Computed values

compound & symmetry & case & method & result \\
\hline
La3Y12Sc & P4/mmm & - & HSEsol & density of states within about 0.4 eV of the Fermi energy 1.393 states/eV per atom \\
Co$_7$Rh$_3$ & P-6m2, #187 & ruthenium replacing cobalt (site 2 of 4), 14.3% Ru & HSE03 & density of states within about 0.4 eV of the Fermi energy 0.452 states/eV per atom; spin polarization around the Fermi energy -23.93 %; total spin magnetic moment of the cell 15.86 μ_B; largest on-site spin moment 2.343 μ_B \\
Ru$_2$ZrBa$_3$O$_9$ & P6$_3$/mmc, #194 & chlorine replacing oxygen (next to 2 Ru), 1 in 18 & r²SCAN+D3(BJ)-ATM & density of states within about 0.4 eV of the Fermi energy 0.422 states/eV per atom \\
Nb2WCN2 & P-6m2 & P substituting for N, 1 in 8 & hybrid DFT (HSE06) & density of states within about 0.4 eV of the Fermi energy 0.151 states/eV per atom \\